When the reaction Si2Cl6* → SiCl2SiCl3* + Cl* on Ni/Si-terminated NiSi(111) precovered with 1.3 iPr-amd per nm² (1.54 nm² cell, iPr-amd: N,N'-diisopropylacetamidinate) is calculated with harmonic transition-state theory on RPBE//rev-vdW-DF2 (remark: may be too fast, as any rise to the separated fragments isn't counted), the log10 γ (reaction probability per gas-phase collision with the surface, no blocking by the layer, 300 °C) is -12.9.

When the dissociation of adsorbed N$_{2}$H$_{4}$ into NH$_{2}$NH* and H* on Ru(10-15) bearing 1.2 2,4-dimethylpentadienyl per nm² (1.69 nm² cell, dmpd: 2,4-dimethylpentadienyl) is calculated with harmonic transition-state theory on RPBE//rev-vdW-DF2 (remark: any barrier to entering the layer is left out), the log10 γ (reaction probability per gas-phase collision with the surface, no blocking by the layer, 300 °C) is -1.6.

We ran harmonic transition-state theory on rev-vdW-DF2 on CH$_{3}$CH$_{2}$I(a) → C$_{2}$H$_{5}$(a) + I(a) on Rh(111) precovered with 1.3 hexafluoroacetylacetonato ligands/nm² (1.57 nm² cell, hfac: hexafluoroacetylacetonate) (remark: this method missed its lab check on clean surfaces' barriers; any barrier to entering the layer is left out; further bonds break past the saddle) and found that its log10 γ (reaction probability per gas-phase collision with the surface, no blocking by the layer, 300 °C) is 0.0.

We ran harmonic transition-state theory on RPBE//rev-vdW-DF2 on the dissociation of adsorbed NH$_{3}$ into adsorbed NH$_{2}$ and H on I-precovered Mo(110) (6.2 I atoms per nm²) (surface cell area 1.12 nm²) (remark: any barrier to entering the layer is left out) and found that its log10 γ (reaction probability per gas-phase collision with the surface, no blocking by the layer, 300 °C) is -10.7.

We ran harmonic transition-state theory on RPBE//rev-vdW-DF2 on the reaction Ir(CH2CHCHCH2)(Cp)* → Ir(CH2CHCHCH2)* + (Cp)* on Ir(211) precovered with 7.7 O per nm² (surface cell area 1.82 nm²) (remark: the barrier may be too high, as the path starts above the reactants' lowest state; DFT didn't follow the whole path; may be too fast, as any rise to the separated fragments isn't counted) and found that its log10 γ (reaction probability per gas-phase collision with the surface, no blocking by the layer, 300 °C) is -36.0.